First-principles data

formula; symmetry; system; functional; energy difference ΔE with respect to the unstrained lattice [meV per atom]; mean in-plane stress (negative in compression) [GPa]
tetragonal La₃TiAl₂O₉; P4/mmm; (001) plane strained biaxially by +2%; PET-OMat-S (machine-learned potential); 9.420; 6.280